Calculated properties

formula  space group  method  result
orthorhombic NiRh₃As₂  Ibam  r2SCAN meta-GGA  average QTAIM atomic volume of Ni 10.3 Å³; average QTAIM atomic volume of Rh 15.3 Å³; average QTAIM atomic volume of As 13.8 Å³
MgMnSnO4  Imma  HSE06 hybrid DFT  theoretical band-gap energy 2.9 eV